At the r2SCAN+rVV10 level, amorphous Al52Si35Ta13 oxide (remark: a learned potential made the glass) shows a material density of 3.51 g cm⁻³.

According to r2SCAN, interstitial carbon (C$_{\mathrm{i}}$) in glassy O-Hf-Si (16.7 at.% Hf and 16.7 at.% Si, balance O) (⟨…⟩ over sites) (remark: the same calculation in HSE06 failed its lab check; a learned potential made the glass) has an ε(0/2+) − E$_{v}$ of 2.43 eV, an ε(2-/0) − E$_{v}$ of 3.06 eV, an ε(3-/-) − E$_{v}$ of 3.56 eV, an ε(-/2+) − E$_{v}$ of 2.60 eV and an ε(3-/0) − E$_{v}$ of 3.35 eV.